DFT results

## O-enriched TiN(001)/monoclinic HfO2(010)/TiN(001) heterostructure (O excess of 3.7 nm⁻²), Ti atom (bonded to 5 N at 2.06 to 2.13 Å; 2.2 Å from the defect's centre; 2.1 Å into the electrode from the electrode's outer plane) at an N vacancy (4.2 Å into the electrode from the electrode's outer plane) in a stack
LAK ΔSCF on r2SCAN geometries results
remark: atoms' shifts narrowly missed their lab check; one small model of the interface
change in the same atom's Ti 2p binding energy on introducing the defect: -0.31 eV

## anatase TiO2, N at the O position (N_O), charge -1, atom: Ti with 1 N at 1.92 Å and 5 O at 1.94 to 2.12 Å, 1.9 Å from the defect
HSE06 ΔSCF on r2SCAN geometries results
remark: such values missed their lab check, which had only other elements
Ti 2p BE shift vs. pristine crystal: -0.85 eV

## β-Si3N4 [P63/m], C on N's site next to Ti on Si's site, charge -1, on the N site with 3 Si at 1.73 to 1.74 Å, atom: Ti with 1 C at 1.86 Å and 3 N at 1.91 Å, part of the defect
HSE06 ΔSCF on r2SCAN geometries results
remark: such values missed their lab check, which had only other elements
Ti 2p XPS chemical shift vs. Ti on the Si site (q = 0): -1.93 eV

## amorphous layers of HfO2 and SiO2 between TiN(001) contacts with 1.7 × 10¹⁴ cm⁻² of additional oxygen, Ti atom (bonded to 5 N at 2.02 to 2.16 Å and 1 F at 2.23 Å; bonded to the added F; in the electrode's outer plane against the amorphous SiO2) at F on O's site (2.1 Å into the amorphous SiO2 from the electrode's outer plane) in a stack
PBEsol ΔSCF on r2SCAN geometries results
remark: atoms' shifts narrowly missed their lab check; one small model of the interface
change in the same atom's Ti 2p binding energy on introducing the defect: -0.64 eV
initial-state Ti 2p binding energy shift relative to the same atom in the defect-free structure: -0.41 eV
final-state contribution to the Ti 2p core-level shift relative to the same atom without the defect: -0.23 eV